Computed values

1. F on O's site in amorphous In-Ga oxide (In:Ga = 1:2), at an O site originally bonded to Ga at 1.88 Å, Ga at 1.94 Å, Ga at 2.03 Å, Ga at 2.07 Å, Fermi level at the conduction band minimum, against ½F2 and ½O2: HISS (remark: a learned potential made the glass; not checked against measurements; one site in one model; includes a lasting rearrangement of the glass) formation energy (charge -1) 0.59 eV
2. amorphous oxide with a metal composition of In:Ga:Zn = 1:3:6, Zn atom (bonded to 4 O; 3.32 Å from the defect) at an O vacancy (charge +2; the missing O was bonded to 2 In, 1 Ga and 1 Zn; nearest metals In at 2.0 Å, Zn at 2.2 Å, Ga at 2.3 Å, In at 2.7 Å and Zn at 3.3 Å): r²SCAN (remark: not checked against measurements; a learned potential made the glass; includes a lasting rearrangement of the glass; without the cell's charged background, about 0.2 eV higher per unit of positive charge; with the core hole its sign may differ) initial-state Zn 1s binding-energy shift (relative to its element's mean in the defect-free film) 0.03 eV, initial-state Zn 1s binding-energy shift (relative to the same atom without the defect) 0.09 eV
3. Si–Si bond scission in Si(SiH3)F2-SiH3 (Si cluster model) by aqueous F⁻ in the presence of NH4⁺, with 3 extra water molecules treated explicitly, 1 mol L⁻¹ preassembled etchant, via an associative pathway: LC-ωPBE-D3(BJ)/SMD//B3LYP-D4 (remark: this method missed its lab check; the change with temperature is unreliable) log10 of the Eyring rate per bond in s⁻¹ (80 °C, 1 mol/L of preassociated etchant) 0.4
4. adsorbed CHCCH on ε-TaN(10-11) (N termination): r²SCAN+rVV10//rev-vdW-DF2 (remark: the same calculation in rev-vdW-DF2 missed its lab check) formation energy (against CH4(g) and H2(g)) 2.94 eV
5. gas-phase CO⁺ formation via e⁻ + IrH(CO)4 → IrH(CO)3 + CO⁺ + 2e⁻: r²SCAN-D4//ωB97X-D3(BJ) (remark: not checked against measurements) thermochemical threshold energy at 0 K 15.25 eV
6. pristine p(2×2)-reconstructed Ge(100) with buckled dimers, Si atom (in ClH2Si; bonded to 2 H and Cl, and to Ge of the surface) of reacted SiH2Cl2 (split into ClH2Si (on Ge) and Cl (on Ge)), surface coverage 0.78 nm⁻²: PBEsol ΔSCF on r²SCAN+rVV10 geometries (remark: its lab check passed, but had no case like this; other products may be lower) core-level Si 2p3/2 binding energy (from the vacuum level of the adsorbate-free surface, calibrated to one measured line) 105.63 eV
7. a-Al2O3 slab with 7.2 surface OH per nm², reaction O-H* + MoO2Cl2 → O-MoO2Cl* + HCl at a full inhibitor layer of isopropanol (bound by iPrOH + OH* → C3H7O* + H2O; 3.6 per nm²), surface cell area 1.11 nm²: rev-vdW-DF2//r²SCAN+rVV10 (remark: not checked against measurements; one patch of a glass that a learned potential made; the slab has a lower form) transition-state energy (relative to the separated reactants) 0.26 eV, activation barrier (from the adsorbed state) 0.57 eV, reaction energy (from the separated reactants to the adsorbed products) 0.15 eV, reaction energy (from the separated reactants to the separated products) 0.20 eV
8. vacancy-compensated Lu-doped ZrO2 in the antipolar Pbca structure, 18.8% Lu on cation sites, 4.69% V_O on O sites, zero stress, one Zr26Lu6O61 special quasirandom structure (SQS): r²SCAN+rVV10 (remark: a more distorted form of the stress-free antipolar phase is lower) volume per cation site 34.27 Å³
9. α-cristobalite SiO2(101) with 4.9 single Si-OH groups per nm², reaction O-HfCl3* + H2O → O-HfCl2(OH)* + HCl (co-reactant's ligand exchange; following O-H* + HfCl4 → O-HfCl3* + HCl; the grafted Hf is bonded to one O and one OH of the surface), 1.63 nm² supercell: r²SCAN+rVV10 (remark: this method missed its lab check on barriers) activation barrier (from the adsorbed state) 1.03 eV, transition-state energy (relative to the separated reactants) -0.01 eV, reverse barrier (from the adsorbed products) 0.00 eV, overall barrier (largest rise from any state to a later one, desorption included) 1.33 eV
10. polar orthorhombic (Pca21) ZrO2 with Sc on 6.25% of the cation sites and compensating vacancies on 1.56% of the O sites, (001) film at +1% biaxial strain, one quasi-random Zr30Sc2O63 cell: r²SCAN+rVV10 mean Born effective charge of Sc 3.95 e, mean Born effective charge of Zr 5.34 e, mean Born effective charge of O -2.67 e
11. Ru/o-Hf0.5Zr0.5O2/Ru stack in short circuit ((111)-oriented Pca2_1 film, (0001)-oriented metal), 6 cation planes thick, ordered alloy, hcp Ru strained to fit the film, abrupt single-domain model, polarization counted from cubic fluorite, polarized from bottom to top, with one added H atom just above cation plane 1 from the bottom (by its place in the cubic fluorite), one per 45 Å², neutral cell: RPBE on r²SCAN+rVV10 geometries (remark: not checked against measurements) formation energy of the added H (relative to H2 at 0 K, uncorrected) 0.72 eV
12. dissociation of adsorbed Al(CH3CH(CH2)CH3)Cl2 into adsorbed AlCl2 and adsorbed CH3CH(CH2)CH3 on Al/Sc-terminated Al3Sc(111): harmonic transition-state theory on rev-vdW-DF2 (remark: this method missed its lab check on barriers) log10 of the forward rate constant in s⁻¹ (200 °C) 3.2, log10 of the forward rate constant in s⁻¹ (300 °C) 4.9, log10 of the forward rate constant in s⁻¹ (400 °C) 6.0, log10 of the backward rate constant in s⁻¹ (300 °C, per site at unit coverages) 7.1, log10 of the reaction probability per collision from the gas (300 °C) 0.0
13. reaction Ru(dmbd)* → Ru(CH3C(CH)C(CH2)CH3)* + H* on Ru/Si-terminated CsCl-type RuSi(110), dmbd: 2,3-dimethylbutadiene: harmonic transition-state theory on optB88-vdW//rev-vdW-DF2 (remark: the same calculation in rev-vdW-DF2 missed its lab check on barriers) log10 of the forward rate constant in s⁻¹ (200 °C) 1.7, log10 of the forward rate constant in s⁻¹ (300 °C) 3.7, log10 of the forward rate constant in s⁻¹ (400 °C) 5.1, log10 of the backward rate constant in s⁻¹ (300 °C, per site at unit coverages) 8.5
14. AlN(0001), with NH2 on three in four of the top Al atoms and NH3 on the rest, reaction Ru(PhEt)(Et-chd) → Ru(PhEt)* + Et-chd (Ru(PhEt)(Et-chd) = (1-ethyl-1,4-cyclohexadiene)(ethylbenzene)ruthenium), 1.00 nm² cell, gas at 10 Pa: transition-state theory on r²SCAN+rVV10 (remark: this method missed its lab check on sticking probabilities; a lower path may exist; an upper limit; crowded by its periodic images; from a constrained structure, not a true saddle; the polar slab has an unscreened field; the product isn't quite the equation's; with estimated vibrations) log10 of the net rate per site in s⁻¹, ignoring competing reactions (150 °C) -19.2, log10 of the net rate per site in s⁻¹, ignoring competing reactions (250 °C) -16.3, log10 of the net rate per site in s⁻¹, ignoring competing reactions (350 °C) -14.3, log10 of the net rate per site in s⁻¹, ignoring competing reactions (450 °C) -12.8
15. aqueous cleavage of the Si-Si bond of Si(OSiH3)3-SiH3 (a cluster model of silicon under its native oxide) by HF, 3 additional explicit H₂O, etchant at 1 mol L⁻¹, associative reaction path: LC-ωPBE-D3(BJ)/SMD//B3LYP-D4 (remark: this method missed its lab check; the change with temperature is unreliable) log10 of the Eyring rate per bond in s⁻¹ (80 °C, 1 mol/L of etchant) -5.8
16. Ru(0001) (clean surface), surface Ru atom (bonded to 9 Ru, and to Hf of the adsorbate; level with the adsorbate-free surface's top heavy atom) beside the adsorbed product of the step HfCl4 → HfCl3* + Cl*, surface coverage 0.99 nm⁻²: RPBE ΔSCF on r²SCAN+rVV10 geometries (remark: its lab check passed, but had no case like this; the product may have lower forms) core-level Ru 3d5/2 binding energy (from the Fermi level, calibrated to one measured line) 279.58 eV, core-level Ru 3d5/2 binding-energy shift (relative to the substrate's own line) -0.41 eV
17. 4H-SiC, N interstitial, 4H polytype, charge 0, Cs symmetry, local vibrational mode: the 2nd highest of 4, mostly of atoms other than the defect's N: r²SCAN isotope shift of the harmonic wavenumber (¹⁵N in place of ¹⁴N at the defect's N) -0.2 cm-1, isotope shift of the harmonic wavenumber (¹³C in place of ¹²C at a C 1.38 Å from the defect's N) -32.1 cm-1
18. OH-covered Cu2O(100) (5.6 bridging OH per nm²), a model for native Cu oxide, reaction O-H* + Si(nPr)(OMe)3 → O-Si(nPr)(OMe)2* + MeOH (Si(nPr)(OMe)3 = trimethoxy(propyl)silane), surface cell area 1.43 nm²: rev-vdW-DF2//r²SCAN+rVV10 (remark: r2SCAN+rVV10 missed its lab check on barriers) activation barrier (from the adsorbed state) 1.05 eV, transition-state energy (relative to the separated reactants) 0.13 eV
19. pseudomorphic Al0.25Ga0.75N on GaN(0001), N atom (bonded to 1 H at 1.01 Å and 3 Ga at 1.95 Å; bonded to the added H; 3.7 Å into the Al0.25Ga0.75N from the interface at the Ga face (0001) of GaN) at interstitial H (charge +1; 2.7 Å into the Al0.25Ga0.75N from the interface at the Ga face (0001) of GaN) in a stack: HSE06 (remark: one small model of the interface; the alloy is an ordered stand-in) intrinsic-atomic-orbital (IAO) charge of N (ground state) -0.80 e
20. H atom transfer from adsorbed CH3NCH2 to the Si-terminated (112) surface of tetragonal WSi2, leaving CH2NCH2*: harmonic transition-state theory on RPBE//rev-vdW-DF2 (remark: the surface itself rearranges) log10 of the forward rate constant in s⁻¹ (200 °C) 6.9, log10 of the forward rate constant in s⁻¹ (300 °C) 7.9, log10 of the forward rate constant in s⁻¹ (400 °C) 8.6
21. amorphous gallium zinc oxide with an atomic Ga:Zn ratio of 1:1, Ga atom (neighbours O at 1.81, 1.83, 1.86 and 1.88 Å; nearest metal Ga at 3.00 Å; 4.43 Å from the defect) at an O vacancy (charge +1; the missing O was bonded to 3 Ga; nearest metals Ga at 1.9 Å, Ga at 2.3 Å, Zn at 2.8 Å, Ga at 3.0 Å and Zn at 3.4 Å): r²SCAN (remark: a learned potential made the glass; this form is never the stable one in HSE06) net s spin on the atom (in its PAW sphere) 0.005 electrons, net p spin on the atom (in its PAW sphere) 0.004 electrons, net d spin on the atom (in its PAW sphere) 0.001 electrons
22. the Σ3 (22-1)/(001)[1-10] asymmetric tilt grain boundary in bcc W: PBEsol + Landauer transport (remark: the same calculation in r2SCAN missed its lab check) specific resistance 1.49 fΩ m², mean electron reflection probability (incident from the (22-1) grain) 57.4 %, mean electron reflection probability (incident from the (001) grain) 59.3 %, Landauer conductance per area 0.3917 ×10¹⁵ S/m²
23. gas-phase reaction Ta(N(CH3)2)5 → Ta(CH3NCH2)(N(CH3)2)3 + HN(CH3)2: r²SCAN-D4//PBE0-D3(BJ) (remark: the same calculation in ωB97M-V missed its lab check on main-group barriers) activation enthalpy at 298 K (one step) 130.7 kJ/mol
24. V–Cs pair (neutral atoms, isolated), lowest unrestricted SCF solution located: scalar-relativistic r²SCAN net number of unpaired spins (1.3 Å apart) 4, net number of unpaired spins (1.4 Å apart) 4, net number of unpaired spins (1.5 Å apart) 4, net number of unpaired spins (1.6 Å apart) 4, net number of unpaired spins (1.8 Å apart) 4, net number of unpaired spins (2 Å apart) 6
25. H/Si(100)-(2×1) at one H per dimer atom, reaction Si-H* + Mo(NMe2)4 → Si-NMe2* + MoH(NMe2)3 (Mo(NMe2)4 = tetrakis(dimethylamido)molybdenum), surface cell area 1.18 nm²: ωB97M-V//r²SCAN+rVV10 (remark: r2SCAN+rVV10 missed its lab check on barriers; from a constrained structure, not a true saddle) transition-state energy (relative to the separated reactants) 0.57 eV
26. Mg-Si co-doped wurtzite AlN with 16.7% Mg and 16.7% Si on the cation sites, (0001) film, -3% epitaxial strain, one Al32Mg8Si8N48 SQS supercell: r²SCAN+rVV10 mean Born effective charge of Al (perpendicular to c) 2.54 e, mean Born effective charge of Al (along c) 2.68 e, mean Born effective charge of Mg (perpendicular to c) 1.82 e, mean Born effective charge of Mg (along c) 1.93 e, mean Born effective charge of Si (perpendicular to c) 3.08 e, mean Born effective charge of Si (along c) 3.19 e
27. zinc-blende GeSi, Ca-for-Si substitution, ordered cell, q = 0, Ca relaxed off-site: r²SCAN + T-matrix and Boltzmann transport (remark: this method missed its lab check; rough, as its electronic state depends on the k-points; the real, disordered material conducts heat much less well; rough, as an atom is too loosely held to be harmonic; sensitive to a small gap between the defect's levels) lattice thermal conductivity at 300 K (1e17 defects/cm³) 126 W/(m K), lattice thermal conductivity at 300 K (1e18 defects/cm³) 114 W/(m K), lattice thermal conductivity at 300 K (1e19 defects/cm³) 72.5 W/(m K), lattice thermal conductivity at 300 K (1e20 defects/cm³) 28.1 W/(m K)
28. Mg-Sn co-doped wurtzite GaN with 8.33% Mg and 8.33% Sn on the cation sites, zero stress, single Ga40Mg4Sn4N48 SQS, monodomain state: PBEsol (remark: not checked against measurements) elastic constant C11 314 GPa, elastic constant C12 122 GPa, elastic constant C13 92 GPa, elastic constant C33 332 GPa, elastic constant C44 82 GPa
29. amorphous oxide with a metal composition of In:Ga:Zn = 3:1:2, Zn atom (bonded to 4 O; 3.76 Å from the defect) at interstitial H (charge +1; as a hydroxyl; nearest metals Zn at 2.5 Å, In at 2.5 Å, Zn at 2.7 Å, In at 2.8 Å and Ga at 3.5 Å): HSE06 on r²SCAN geometries (remark: such values missed their lab check; a learned potential made the glass; includes a lasting rearrangement of the glass) quadrupole coupling C_Q of ⁶⁷Zn -15.7 MHz
30. polar orthorhombic HfO2 (Pca21, orthorhombic), pair made of the O vacancy and the O vacancy, defect charge -1, S = 1/2, O positions (4 × Hf, d_avg = 2.18 Å) and (4 × Hf, d_avg = 2.18 Å), ~C1 point symmetry: r²SCAN on HSE06 geometries (remark: this charge is never the stable one; the electron may be partly the host's own) net spin on all the Hf atoms 0.71 electrons, net spin on all the O atoms 0.28 electrons
31. monoclinic Al7GaN8 (Cm, monoclinic), Be-for-Ga substitution, alloy with ordered site occupancies: r²SCAN Bader charge of the Be atom (defect charge -1) 1.73 e
32. amorphous oxide with a metal composition of In:Ga:Zn = 3:1:1, O atom (of a hydroxyl; neighbours In at 2.14 Å (which has 4 O), In at 2.25 Å (6 O), In at 2.40 Å (6 O); H at 0.990 Å; 0.99 Å from the defect) at interstitial H (charge +1; as a hydroxyl; nearest metals In at 2.6 Å, In at 2.7 Å, In at 2.8 Å, Ga at 2.8 Å and In at 3.0 Å), broadening = 1 eV, energy calibrated to expt. ZnO peak: LAK with a full core hole on r²SCAN geometries (remark: not checked against measurements; a learned potential made the glass) peak cross-section of the O K-edge absorption (1st of 2 peaks) 0.92 Mb, peak cross-section of the O K-edge absorption (2nd of 2 peaks) 1.52 Mb